According to DFT (r2SCAN), CsNa4Ag3F12 (Im-3) has an Ag 4d partial density of states at the Fermi level per eV per Ag atom of 2.26 and a F 2p partial density of states at the Fermi level per eV per F atom of 0.68.
At the DFT (r2SCAN) level, TlSnF7 (P2_1/c) shows a compression modulus of 50 GPa.